First-principles data

CdZn₅O₆ (Cm) | r2SCAN | average distance from Zn to its 4 nearest neighbors: 1.987 Å
LaCuO₃ (R3̄c), Ta at the Cu position, substitution level 1/8 | optB88-vdW | electronic density of states near the Fermi level (within about 0.4 eV): 0.254 states/eV per atom
Ti₃Te₂ (I4/mmm) | mBEEF (remark: doubtful: it includes the strain energy of another functional's geometry) | ΔEf: -0.58 eV/atom
Rb₂PdF₂Cl₂ (Pmm2), K at the Rb position (site 2 of 2), substitution level 1/8 | DD-r2SCANH | calculated electronic gap between occupied and empty levels: 5.974 eV
ordered W₀.₇₅Mo₀.₂₅O₃ (Pmm2), vanadium at the W position (site 2 of 2), substitution level 1/6 | r2SCAN | lattice parameter along the a axis: 5.289 Å | unit cell dimension b: 10.56 Å | lattice parameter c: 3.992 Å | mean dopant–neighbour distance over the 5 closest atoms: 1.822 Å | change in cell volume per atom: -0.665 %
Y₂ScGaN₄ (C2/m), neutral Y on the Sc site, 32-site supercell | r2SCAN | average outward displacement of the defect's nearest neighbors: 0.068 Å | maximum displacement of a host atom from its unrelaxed position: 0.198 Å
LaPtInGa₂ (P4/nmm) | optB86b-vdW | electronic density of states near the Fermi level (within about 0.2 eV): 0.452 states/eV per atom
TaVGe (Imma) | r2SCAN | bulk modulus B0: 203 GPa
Hf₂CoAl₈ (Cmmm), In at the Al position (site 1 of 3), substitution level 1/24 | PBEsol | substitution energy: 0.65 eV
ScV₂AlO₆ (R3), neutral missing O atom (site 2 of 2), 40-site supercell | PBEsol | electronic density of states near the Fermi level (within about 0.4 eV): 0.469 states/eV per atom | spin polarization P close to the Fermi level: 96.87 % | total spin moment per cell: 16 μB | largest local magnetic moment (spin contribution): 1.656 μB
Cs₂LiAgBr₃Cl (P4mm) | M11 | strong-absorption onset (α = 10 μm⁻¹): 9.313 eV | reflectivity R(λ = 589 nm): 4.439 % | real refractive index (589 nm): 1.534 | k at 589 nm: 0.000 | real refractive index (193 nm): 1.627 | k at 193 nm: 0.000
HfPt2Si2 (I4/mmm), neutral Hf vacancy, 25-atom cell, from the pure elements | PBEsol | formation enthalpy: 2.08 eV
HfNi₂Te₃ (001) surface (C2/m), thickness t = 7.1 Å | r2SCAN | electronic density of states near the Fermi level (within about 0.2 eV): 0.794 states/eV per atom
LaLuO₂Bi₂S₄ (Imma) | r2SCAN+D3(BJ) | volume per atom: 21.8 A^3/atom
MgIrLiZn (F222) | PBEsol | volume per atom: 14.0 A^3/atom
W3S5Te (Cm) | LC-ωPBE | calculated bandgap: 5.49 eV